{"formula": "IrSb2", "sg": "P21/c", "case": "element: Sb", "xc": "r²SCAN+rVV10, harmonic", "RMS displacement of Sb along one axis at 298 K (r2SCAN+rVV10) [Å]": 0.063}
{"formula": "Ga2Hf9MgSb4", "sg": "I-42m", "case": "element: Sb", "xc": "r²SCAN+rVV10, harmonic", "RMS displacement of Sb along one axis at 298 K (r2SCAN+rVV10) [Å]": 0.079}